{"formula": "β-Si3N4(0001) covered with NH2 (6.0 nm⁻²) and NH (6.0 nm⁻²)", "case": "band of the antisymmetric Si-N stretch of NH bonded to two Si (one mode per cell) at the reacting site after the step N-H* + MoF6 → N-MoF5* + HF, cell area 1.5 nm²", "xc": "rev-vdW-DF2", "remark": "other bonds also changed, which the equation doesn't show; the product may have lower forms", "mean bond distance of the stretching bonds [Å]": 1.717}
{"formula": "SiO2(101) (α-cristobalite, 4.9 single silanols/nm²)", "case": "band of the Si-O stretch of OH bonded to Si (2 modes per cell) at the reacting site after the step O-MoCl4* + H2O → O-MoCl3(OH)* + HCl (earlier: MoCl5 binds at O-H and loses Cl as HCl), cell area 1.6 nm²", "xc": "r²SCAN+rVV10", "remark": "the product may have lower forms", "mean bond distance of the stretching bonds [Å]": 1.631, "Cartesian interatomic force constant along the bond [eV/Å²]": 25.5, "participation of the named motion in the band [%]": 70}
{"formula": "adsorbate-free Si(001)-(2x1)", "case": "band of the Si-Cl stretch of Cl bonded to Si (one mode per cell) at the reacting site after the step SiH3Cl(g) → SiH2Cl* + H* (at the two atoms of one dimer (bare Si and bare Ge)), cell area 2.4 nm²", "xc": "DFT-PBEsol", "remark": "the product may have lower forms", "mean bond distance of the stretching bonds [Å]": 2.076}
{"formula": "InGaZnO4 (amorphous, surface OH: 6.9 nm⁻²)", "case": "band of the Si-H stretch of SiH3 bonded to O (the highest in wavenumber of 3 such; one mode per cell) at the reacting site after the step O-H* + SiH3(NiPr2) → O-SiH3* + HNiPr2, cell area 1.2 nm²", "xc": "rev-vdW-DF2", "remark": "one small patch, and a learned potential made the glass; the product may have lower forms", "mean bond distance of the stretching bonds [Å]": 1.491}
{"formula": "hydroxylated monoclinic HfO2(-111), with 2.3 terminal OH and 2.3 bridging OH per nm²", "case": "band of the O-H stretch of OH bonded to Hf (one mode per cell) at the reacting site before the step O-H* + AlEt3 → O-AlEt2* + C2H6, 1.3 nm² cell", "xc": "rev-vdW-DF2", "mean bond distance of the stretching bonds [Å]": 0.972}
{"formula": "Al2O3 (amorphous, surface OH: 7.2 nm⁻²)", "case": "band of the O-H stretch of hydrogen-bonded OH bonded to two Al (the lower in wavenumber of 2 such; one mode per cell) at the reacting site before the step O-H* + HfCl4 → O-HfCl3* + HCl, cell area 1.1 nm²", "xc": "DFT-PBEsol", "remark": "one small patch, and a learned potential made the glass; other bonds also changed, which the equation doesn't show", "mean bond distance of the stretching bonds [Å]": 1.004}